Computed values

1. Ti3W3Ir2 (Pmm2), Ta_W defect (site 1 of 2), Ta doping level: 16.7%: DFT (r2SCAN) electronic density of states near the Fermi level (within about 0.4 eV) 0.652 states/eV per atom
2. rock-salt columbium carbide: rev-vdW-DF2 electronic density of states near the Fermi level (within about 0.4 eV) 0.371 states/eV per atom
3. NbMoAl10 (P312), neutral Al vacancy (site 3 of 5), 36-atom cell: rev-vdW-DF2 electronic density of states near the Fermi level (within about 0.4 eV) 0.320 states/eV per atom
4. VTaSe4 (P-6m2): PBE+D3(BJ) electronic density of states near the Fermi level (within about 0.4 eV) 0.571 states/eV per atom, electron spin polarization in an energy window around E_F -14.53 %, max. atomic spin moment m_s 0.834 μ_B